At the r2SCAN+rVV10//rev-vdW-DF2 level, CCCCO* → CCC* + CO* on Ru(10-11) (remark: the same calculation in rev-vdW-DF2 missed its lab check) shows an ETS − EIS, with the adsorbed reactant as initial state of 0.38 eV.
At the rev-vdW-DF2 level, H loss from cyclo[C(CH2)CHCHCHCH]* to the surface, giving cyclo[C(CH)CHCHCHCH]* + H*, on Ir(211) (remark: this method missed its lab check) shows an ETS − EIS, with the adsorbed reactant as initial state of 0.82 eV and an ETS − E(gas-phase reactant) of -3.23 eV.